Computed values

formula	system	method	remark	result
NH2/H-terminated Si(100)-(2×1) (one of each per dimer, all NH2 on one side of the row)	etch step (*Si)2(*SiH)Si(NH2) + HCl(g) → (*Si)2(*SiH)SiCl + NH3(g) (HCl replacing NH2), periodic slab with a lateral area of 1.18 nm²	rev-vdW-DF2//r²SCAN+rVV10	not checked against measurements; a proton is already shared or passed in the adsorbed state	adsorption energy of the pre-reaction complex (negative if exothermic) -0.89 eV
clean (111) surface of Al	reaction Ru(dmbd)(CO)3 → Ru(dmbd)(CO)2* + CO* (dissociative adsorption; dmbd = 2,3-dimethylbutadiene), 1.10 nm² slab cell	RPBE//r²SCAN+rVV10	not checked against measurements; a bond of the adsorbed molecule has already changed	precursor-state adsorption energy before reaction (negative = bound) 0.82 eV
hydroxylated wz-ZnO(0001) with 5.6 bridging OH per nm²	reaction O-GaCl2* + H2O → O-GaCl(OH)* + HCl (co-reactant's ligand exchange; following O-H* + GaCl3 → O-GaCl2* + HCl; the grafted Ga is bonded to one O and one OH of the surface), 1.08 nm² slab cell	r²SCAN+rVV10	not checked against measurements; the polar slab has an unscreened field; the reference surface relaxed to a lower form	precursor-state adsorption energy before reaction (negative = bound) -1.20 eV; energy of the separated products relative to the separated reactants 1.77 eV; E(separated products, best site found) − E(separated reactants) 0.55 eV
α-cristobalite SiO2(101) surface with a single-silanol density of 4.9 nm⁻²	reaction O-Cu(acac)* + H2 → O-CuH* + Hacac (co-reactant's ligand exchange; following O-H* + Cu(acac)2 → O-Cu(acac)* + Hacac; the grafted Cu is bonded to one O of the surface), 1.63 nm² slab cell	ωB97M-V//r²SCAN+rVV10	not checked against measurements	precursor-state adsorption energy before reaction (negative = bound) -0.11 eV; energy of the separated products relative to the separated reactants 1.53 eV; energy of the adsorbed products relative to the separated reactants, before desorption 0.41 eV; energy of desorption of the gaseous product 1.12 eV